Computed values

When the reaction HBr(g) → HBr(surface, split or whole) on β-Si3N4 (10-10) facet taken from the bare state to a loading of 3.0 adsorbed HBr per nm² (surface area of 1.32 nm² per cell) is calculated with rev-vdW-DF2//r²SCAN+rVV10 (remark: not checked against measurements; a rebuilt layer, which a real surface needn't reach), the mean reaction energy (from zero up to this coverage) is -3.95 eV and the mean reaction energy (from 2.3 per nm² up to this coverage) is -3.55 eV.

When a freestanding nanowire (growth direction [10-10], diameter 0.44 nm) of Pd2Al3 [P-3m1, no. 164] (periodic Al4Pd3 cell of 7 atoms, current parallel to the wire, at 300 K) is calculated with PBEsol on rescaled r²SCAN geometries (remark: not checked against measurements; partly reconstructed from the ideal cut; run without spin, though it may be magnetic), the ballistic conductance is 1.63 G₀, the ballistic conductance per cross-sectional area is 0.835 ×10¹⁵ S/m², the ratio to the bulk's ballistic conductance per area is 1.47 and the ratio to the bulk's conductivity (at the same constant relaxation time) is 1.26.

We ran HISS on the V_{Ge}–As_{Ge} center in diamond-cubic Ge (spin state with total moment 1 μB for defect charge 0 and 0 μB for defect charge -1) (remark: the spin is unsure; a lower electronic state was found; such values missed their lab check) and found that its vertical emission energy if radiative (electron capture at charge 0) is 0.43 eV, its vertical photoionization energy (electron release from charge -1) is 0.86 eV, its vertical emission energy if radiative (hole capture at charge -1) is 0.20 eV and its vertical photoionization energy (hole release from charge 0) is 0.63 eV.

We ran HSE06 on r²SCAN geometries on α-Ga2O3:Zr (R-3c) with Zr_Ga on 6.25% of Ga sites, 2.6×10²¹ cm⁻³ (regularly spaced neutral dopants, constrained to the pristine r2SCAN cell, no SO coupling) (remark: not checked against measurements) and found that its band velocity relative to the undoped band's (corrected for the array's band folding, at the Fermi surface) is 0.83, its spectral weight kept by the unfolded band (at the Fermi surface) is 71 %, its share of the band on Zr (at the Fermi surface) is 15 % and its share of the band on the replaced atom before doping (at the Fermi surface) is 3.2 %.

When rutile GeO2:Si (P42/mnm) with Si_Ge on 2.08% of Ge sites, 7.5×10²⁰ cm⁻³ (regularly spaced neutral dopants, constrained to the pristine r2SCAN cell, no SO coupling) is calculated with LAK on r²SCAN geometries (remark: not checked against measurements), the dopant scattering potential for electrons (rms matrix element times cell volume, between states 0.62 Å⁻¹ apart and 1.07 eV from the band edge) is 41 eV Å³.

When pyridine adsorbed on hydroxylated α-Al2O3(0001), with 5.1 terminal OH and 5.1 bridging OH per nm² (adsorbed as the whole molecule, 0.73 per square nanometre) is calculated with rev-vdW-DF2//r²SCAN+rVV10 (remark: not checked against measurements; a bond of the surface opens), the adsorption energy (negative if bound) is -1.28 eV.

When interstitial O near the interface of amorphous Al2O3 on amorphous InGaZn4O7 (0.1 Å into the amorphous Al2O3 from interface 1, bonded to 2 O at charge +2, bonded to 2 Al + 3 Zn at charge -2) is calculated with TASK (remark: one site in one model; not converged with the cell's size; its depth differs with its charge; the same calculation in HSE06 missed its lab check), the effective correlation energy U (charge +1) is 0.42 eV.

When the surface reaction Si2H6_ad → SiH3SiH2_ad + H_ad on Si-terminated NiSi2(111) in the presence of 15.6 coadsorbed Ni per nm² (in-plane cell area 1.15 nm²) is calculated with RPBE//rev-vdW-DF2 (remark: the surface itself rearranges; an adsorbate has partly split), the activation barrier from the adsorbed reactant is 0.62 eV.

When an O atom (bonded to 2 In, 1 Ga and 1 Zn; 3.75 Å from the defect) at interstitial H (charge -1; as a hydroxyl; nearest metals Zn at 2.4 Å, Zn at 2.4 Å, Zn at 2.5 Å, Zn at 2.8 Å and In at 2.9 Å) in amorphous In-Ga-Zn-O (In:Ga:Zn = 1:1:2) is calculated with LAK on r²SCAN geometries (remark: such values missed their lab check; a learned potential made the glass; it may ionize in a larger cell; metals trap two of the electrons, and in HSE06 such forms are almost never as stable as charge +1; includes a lasting rearrangement of the glass), the quadrupole coupling C_Q of ¹⁷O is 2.69 MHz.

We ran r2SCAN on Fe_{B} in zinc-blende BN (net spin moment: 0 μB for charge +1, 1 μB for charge 0, metastable defect configuration for charge 0) (remark: such values missed their lab check) and found that its emission width at 0 K (electron capture at charge +1) is 0.51 eV and its emission width at 0 K (hole capture at charge 0) is 0.52 eV.

We ran HSE06 on interstitial O near the interface of monoclinic HfO2(001) on amorphous SiO2 (2.2 Å into the monoclinic HfO2 from interface 1, bonded to 2 Hf + 1 O at charge +2, bonded to 2 Hf + 1 Si at charge -2) (remark: one site in one model; a metastable level; the defect moves or rebonds away from this site; not converged with the cell's size; its depth differs with its charge; this method missed its lab check) and found that its vertical level above valence band of monoclinic HfO2 (charge -1 to -2) is 3.49 eV, its relaxation energy after the vertical transition (charge -1 to -2) is 1.84 eV, its vertical level above valence band of monoclinic HfO2 (charge -2 to -1) is 0.44 eV, its relaxation energy after the vertical transition (charge -2 to -1) is 1.21 eV and its mass-weighted displacement ΔQ between the charge states (-1/-2) is 4.2 amu^½ Å.

We ran HSE06 on r²SCAN geometries on a Zn atom (bonded to 4 O at 1.95 to 2.16 Å) in amorphous In-Ga-Zn-O (In:Ga:Zn = 1:3:6) (quenched structure 5, no defects) (remark: such values missed their lab check; a learned potential made the glass) and found that its quadrupole coupling C_Q of ⁶⁷Zn is 23.1 MHz.